Computed values

Compound, Space group, Method, Magnetic-ion contribution to the states at the poorer edge of the DMFT gap (0 if there is no gap or a wide band sets it) [%]
tetragonal Mo3Si4, No. 139, r²SCAN+DMFT at 600 K with a fixed double counting, 0.00